a-Al31.5La9.1Mg5O31N23.4
functional: DFT (r2SCAN)
remark: a learned potential made the glass
low-frequency dielectric constant: 14.1

a-Ti16Zr9.7Si7.7O66.7
functional: DFT (r2SCAN)
remark: a learned potential made the glass
low-frequency dielectric constant: 16.4

non-crystalline (HfO2)0.638(ZrO2)0.298(Al2O3)0.064
functional: DFT (r2SCAN)
remark: a learned potential made the glass
low-frequency dielectric constant: 20.9

amorphous La41Al28Hf17Si14 oxide
functional: DFT (r2SCAN)
remark: a learned potential made the glass
low-frequency dielectric constant: 15.0

a-GeSbS (atomic ratio Ge:Sb:S = 14:20:66)
functional: DFT (r2SCAN)
remark: a learned potential made the glass
low-frequency dielectric constant: 11.1

amorphous W11Te89 oxide
functional: DFT (r2SCAN)
remark: a learned potential made the glass
low-frequency dielectric constant: 26.0

amorphous Ta54Ge22Nb18Pb6 oxide
functional: DFT (r2SCAN)
remark: a learned potential made the glass
low-frequency dielectric constant: 17.4

amorphous Zn60Sn23In17 oxide
functional: DFT (r2SCAN)
remark: a learned potential made the glass
low-frequency dielectric constant: 15.1

a-Ga19.8Sn16.8O63.4
functional: DFT (r2SCAN)
remark: a learned potential made the glass
low-frequency dielectric constant: 13.9

a-In20.6Sn14Ge2.2O63.2
functional: DFT (r2SCAN)
remark: a learned potential made the glass
low-frequency dielectric constant: 14.8

a-GeTeSe (atomic ratio Ge:Te:Se = 37:24:39)
functional: DFT (r2SCAN)
remark: a learned potential made the glass
low-frequency dielectric constant: 15.0

a-Zr15.2La7.6Si6.9Hf4.8O65.4
functional: DFT (r2SCAN)
remark: a learned potential made the glass
low-frequency dielectric constant: 19.2